Calculated properties

zinc blende Al0.67Sc0.33N with Zn on 8.33% of the cation sites and Hf on 8.33% of the cation sites (stress-free, one quasi-random Al24Sc16Hf4Zn4N48 cell) was studied in r2SCAN+rVV10, where its effective number of nearest neighbors of Hf equals 4.0, its mean bond length around Hf equals 2.038 Å, its effective number of nearest neighbors of N equals 3.8 and its mean bond length around N equals 1.976 Å.
antipolar orthorhombic (Pbca) Hf0.5Zr0.5O2 with Se on 1.56% of the anion sites (stress-free, one quasi-random Hf16Zr16O63Se cell) was studied in r2SCAN+rVV10, where its effective number of nearest neighbors of Hf equals 6.7, its mean bond length around Hf equals 2.138 Å, its effective number of nearest neighbors of Zr equals 6.8, its mean bond length around Zr equals 2.155 Å, its effective number of nearest neighbors of O equals 3.4 and its mean bond length around O equals 2.144 Å.
Within r2SCAN+rVV10, RP Sr₄Hf₃O₁₀ ((001) film at -2% biaxial strain, space group P21/c) (remark: not checked against measurements; the Ruddlesden-Popper cell can't hold tilts that may lower it) is found to have an effective number of neighbours coordinating hafnium of 6, a largest hafnium shift from the ideal position of 0.07 Å and a largest oxygen shift from the ideal position of 0.47 Å.
Within r2SCAN+rVV10, Hf₀.₅Zr₀.₅O₂ in the centrosymmetric, antipolar orthorhombic Pbca structure (clamped to the polar phase's (101) plane at -2% biaxial strain, in its own lowest orientation, one quasi-random Hf16Zr16O64 cell) is found to have an effective number of nearest neighbors of Hf of 6.8, a mean bond length around Hf of 2.123 Å, an effective number of nearest neighbors of Zr of 6.8, a mean bond length around Zr of 2.135 Å, an effective number of nearest neighbors of O of 3.4 and a mean bond length around O of 2.127 Å.